{"formula": "interstitial B near the interface of amorphous Al2O3 on amorphous InGa3Zn2O8", "case": "1.4 Å into the amorphous InGa3Zn2O8 from interface 2, bonded to 4 O at charge +3, bonded to 1 Ga + 2 O at charge +1", "xc": "r²SCAN", "remark": "one site in one model; one charge is only metastable; includes a wider rearrangement of the stack; not converged with the cell's size; an unsure charge correction; its depth differs with its charge; the same calculation in HSE06 missed its lab check", "ε(+3/+2) − E_VBM, a-InGa3Zn2O8 [eV]": 4.35}